Calculated properties

r2SCAN gives chalcopyrite silver gallium sulfide (+2.4% biaxial strain in the (100) plane) an onset of strong absorption (10 per μm) of 2.875 eV, a reflectance at 589 nm of 22.05 %, a refractive index at 589 nm of 2.761, an extinction coefficient at 589 nm of 0.151, a refractive index at 193 nm of 2.457 and an extinction coefficient at 193 nm of 1.554. Measurements on unstrained AgGaS2 (chalcopyrite, I-42d) find a refractive index of 2.4.
AK13 predicts that In₂MgSe₃SiTe (Cm, #8) has an onset of strong absorption (10 per μm) of 2.140 eV, a reflectance at 589 nm of 29.80 %, a refractive index at 589 nm of 3.335, an extinction coefficient at 589 nm of 0.458, a refractive index at 193 nm of 1.749 and an extinction coefficient at 193 nm of 2.037.
WC predicts that Ge₃SrTe₄ (Pm, #6) has an onset of strong absorption (10 per μm) of 0.981 eV, a reflectance at 589 nm of 52.42 %, a refractive index at 589 nm of 4.384, an extinction coefficient at 589 nm of 2.805, a refractive index at 193 nm of 1.108 and an extinction coefficient at 193 nm of 1.938.
r2SCAN gives RbNiO6I (P312) (at 6 GPa) an onset of strong absorption (10 per μm) of 2.062 eV, a reflectance at 589 nm of 27.94 % and a refractive index at 589 nm of 3.124.
LC-ωPBE predicts that SiSSe (P21/c) (-2% uniaxial strain along [001]) has an onset of strong absorption (10 per μm) of 9.230 eV, a reflectance at 589 nm of 9.241 %, a refractive index at 589 nm of 1.873, an extinction coefficient at 589 nm of 0.000, a refractive index at 193 nm of 2.072 and an extinction coefficient at 193 nm of 0.000.
TPSSh gives N₆Zn (C2, #5) (at 4 GPa) an onset of strong absorption (10 per μm) of 4.405 eV, a reflectance at 589 nm of 12.68 %, a refractive index at 589 nm of 2.106, an extinction coefficient at 589 nm of 0.000, a refractive index at 193 nm of 2.791 and an extinction coefficient at 193 nm of 1.878.
PBEsol predicts that ordered ZnSe₀.₁₂₅Te₀.₈₇₅ (Pmm2, #25) (+3.6% shear strain between [100] and [001]) has an onset of strong absorption (10 per μm) of 2.392 eV, a reflectance at 589 nm of 31.54 %, a refractive index at 589 nm of 3.541, an extinction coefficient at 589 nm of 0.260 and a refractive index at 193 nm of 1.458.
GW (G0W0@HSE06) gives CuAu-ordered CuInS2 (P-4m2) (-0.8% biaxial strain in the (001) plane) an onset of strong absorption (10 per μm) of 2.434 eV, a reflectance at 589 nm of 23.26 %, a refractive index at 589 nm of 2.815, an extinction coefficient at 589 nm of 0.344, a refractive index at 193 nm of 2.518 and an extinction coefficient at 193 nm of 1.434. In the lab, unstrained CuInS2 (chalcopyrite, I-42d) shows a refractive index of 2.6.
HSEsol gives YBO3 (R-3c) an onset of strong absorption (10 per μm) of 7.910 eV, a reflectance at 589 nm of 7.290 %, a refractive index at 589 nm of 1.740, an extinction coefficient at 589 nm of 0.000, a refractive index at 193 nm of 1.981 and an extinction coefficient at 193 nm of 0.000.
PBEsol gives Al₂Be₈CoIr (P-4m2, #115) (at 1.5 GPa) an onset of strong absorption (10 per μm) of 1.056 eV, a reflectance at 589 nm of 49.36 %, a refractive index at 589 nm of 4.619, an extinction coefficient at 589 nm of 2.216, a refractive index at 193 nm of 2.011 and an extinction coefficient at 193 nm of 2.664.
MN15-L gives HfPtS₃Te (P3m1, #156) (+1.5% uniaxial strain along [0001]) an onset of strong absorption (10 per μm) of 1.513 eV, a reflectance at 589 nm of 36.44 %, a refractive index at 589 nm of 3.412, an extinction coefficient at 589 nm of 1.417, a refractive index at 193 nm of 2.350 and an extinction coefficient at 193 nm of 1.716.
CAM-B3LYP predicts that CuGaO2 (Pna21) (-2.4% uniaxial strain along [001]) has an onset of strong absorption (10 per μm) of 4.587 eV, a reflectance at 589 nm of 9.520 %, a refractive index at 589 nm of 1.892, an extinction coefficient at 589 nm of 0.000, a refractive index at 193 nm of 2.064 and an extinction coefficient at 193 nm of 0.438.
r2SCAN gives GaO₂SbSe (P4mm, #99) (+1.5% biaxial strain in the (001) plane) an onset of strong absorption (10 per μm) of 2.511 eV, a reflectance at 589 nm of 30.54 %, a refractive index at 589 nm of 3.463, an extinction coefficient at 589 nm of 0.158, a refractive index at 193 nm of 1.788 and an extinction coefficient at 193 nm of 1.864.
mBJ predicts that chromium disilicide (Fddd, #70) (+1.12% shear strain between [010] and [100]) has an onset of strong absorption (10 per μm) of 0.915 eV, a reflectance at 589 nm of 50.08 %, a refractive index at 589 nm of 4.342, an extinction coefficient at 589 nm of 2.501, a refractive index at 193 nm of 2.351 and an extinction coefficient at 193 nm of 3.939. In experiments on CrSi2 (P6222), the refractive index is 2.458 (at 400 nm, polycrystalline film).
TPSS gives O₆SrTeZr (P312, #149) (at 6 GPa) an onset of strong absorption (10 per μm) of 4.163 eV, a reflectance at 589 nm of 11.57 %, a refractive index at 589 nm of 2.031, an extinction coefficient at 589 nm of 0.000, a refractive index at 193 nm of 2.260 and an extinction coefficient at 193 nm of 0.625.
r2SCAN predicts that ordered YGa₂Sc₀.₅Al₀.₅N₄ (Amm2, #38) (-3% uniaxial strain along [001]) has an onset of strong absorption (10 per μm) of 3.517 eV, a reflectance at 589 nm of 20.63 %, a refractive index at 589 nm of 2.664, an extinction coefficient at 589 nm of 0.004, a refractive index at 193 nm of 2.333 and an extinction coefficient at 193 nm of 1.797.